With r2SCAN+rVV10, we obtain for amorphous La2Si2O7 (remark: a learned potential made the glass) a minimum thermal conductivity κ_min at 300 K from the Cahill model of 0.83 W/(m·K), a high-temperature minimum thermal conductivity (Cahill model) of 0.91 W/(m·K), a longitudinal sound velocity vl of 4.80 km s⁻¹ and a transverse sound velocity of 2.44 km s⁻¹.